Within hybrid DFT (HSE06), LaGeN$_2$F (space group Cmcm) (uniaxial ε_[100] = -2.4%, ε$_⊥$ = 0) (remark: without LO-TO splitting) is found to have a highest Γ-point phonon frequency of 998 cm⁻¹. Within DFT (PBEsol), LuTaN$_2$O (space group Pmc2$_1$) (remark: without LO-TO splitting) is found to have a highest Γ-point phonon frequency of 915 cm⁻¹. Sn$_2$PtSe$_6$ (space group P$\bar{3}$1m) (+0.75% equibiaxial strain in (0001)) was studied in rev-vdW-DF2 (remark: without LO-TO splitting), where its highest Γ-point phonon frequency equals 224 cm⁻¹. CrLi$_8$ (space group I4/mmm) was studied in MACE-MPA-0 (machine-learned potential) (remark: doubtful: it relaxed to a cell whose proportions differ from the given one's by over 8%; without LO-TO splitting), where its highest Γ-point phonon frequency equals 303 cm⁻¹. Within DFT (LDA), ZnSn$_3$O$_4$ (space group Pmm2) (remark: without LO-TO splitting) is found to have a highest Γ-point phonon frequency of 562 cm⁻¹. SrMgSi (space group P4$_2$/mmc) was studied in PET-OMat-S (machine-learned potential) (remark: without LO-TO splitting), where its highest Γ-point phonon frequency equals 262 cm⁻¹. Within SevenNet-l3i5 (machine-learned potential), Ti$_2$Ni$_2$GeSi (space group R3m) (remark: without LO-TO splitting) is found to have a highest Γ-point phonon frequency of 331 cm⁻¹. TiTaW2Mo4 (space group P4/mmm) was studied in DFT (PBEsol) (remark: without LO-TO splitting), where its highest Γ-point phonon frequency equals 295 cm⁻¹. Within DFT (r2SCAN), LaAu4Zn (space group F-43m) (remark: without LO-TO splitting) is found to have a highest Γ-point phonon frequency of 202 cm⁻¹. SrMgCu$_2$Cd$_2$ (space group P$\bar{3}$m1) was studied in HSE12s (remark: without LO-TO splitting), where its highest Γ-point phonon frequency equals 199 cm⁻¹. Within PET-OMat-S (machine-learned potential), PbCuAgGeS3Se (space group P1) (remark: without LO-TO splitting) is found to have a highest Γ-point phonon frequency of 358 cm⁻¹. Within MACE-MPA-0 (machine-learned potential), CaGeN (space group P4/nmm) (under uniaxial strain of +1% in the [001] direction) (remark: without LO-TO splitting) is found to have a highest Γ-point phonon frequency of 729 cm⁻¹. Within DFT (r2SCAN), Li2AgAsS4 (space group I-42m) (remark: without LO-TO splitting) is found to have a highest Γ-point phonon frequency of 397 cm⁻¹. Ga$_2$TeS (space group P6$_3$mc) (pressure: 1 GPa) was studied in rVV10 (remark: without LO-TO splitting), where its highest Γ-point phonon frequency equals 293 cm⁻¹. Within hybrid DFT (HSE06), BaPtZnGe$_2$ (space group I$\bar{4}$m2) (remark: without LO-TO splitting) is found to have a highest Γ-point phonon frequency of 197 cm⁻¹. Within DFT (r2SCAN), HfZrGe$_2$O$_8$ (space group Cm) (pressure: 15 GPa) (remark: without LO-TO splitting) is found to have a highest Γ-point phonon frequency of 869 cm⁻¹.